Calculated properties

orthorhombic PdSeS (Pca2_1), (100) surface, 8.8 Å film by WC (remark: doubtful: it includes the strain energy of another functional's geometry) => E_surf 0.5 J m⁻²
rhombohedral BaSrCuO2Br (R3m), (11-20) surface, 4.1 Å film by MACE-MPA-0 (machine-learned potential) => E_surf 0.4 J m⁻²